Q: What does harmonic transition-state theory on optB88-vdW//rev-vdW-DF2 give for the reaction CpH* → (Cp)* + H* on Rh(111) precovered with 7.9 CO per nm² (1.01 nm² surface supercell) (remark: the same calculation in rev-vdW-DF2 missed its lab check on clean surfaces' barriers; any barrier to entering the layer is left out)?
A: The log10(reaction probability per collision from the gas) at 300 °C, site blocking by the layer ignored is 0.0.

Q: What does harmonic transition-state theory on rev-vdW-DF2 give for the reaction Ru(PhEt)(chd)* → Ru(chd)* + PhEt* on Ru(0001) precovered with 5.0 H per nm² (1.59 nm² cell, PhEt: ethylbenzene, chd: 1,3-cyclohexadiene) (remark: this method missed its lab check on clean surfaces' barriers; the search may have missed a lower arrangement of the layer; the path may rise further; any barrier to entering the layer is left out; only an estimate, as no saddle converged; may be too fast, as any rise to the separated fragments isn't counted)?
A: The log10(reaction probability per collision from the gas) at 300 °C, site blocking by the layer ignored is 0.0.

Task: estimate the harmonic transition-state theory on rev-vdW-DF2 result for splitting of chemisorbed HBr into bromine and hydrogen adatoms on Mo(110) pre-covered by bromine at 3.6 atoms/nm² (1.12 nm² surface supercell) (remark: this method missed its lab check on clean surfaces' barriers; any barrier to entering the layer is left out; the saddle is mainly another motion than the bond's breaking).
Answer: log10(reaction probability per collision from the gas) at 300 °C, site blocking by the layer ignored 0.0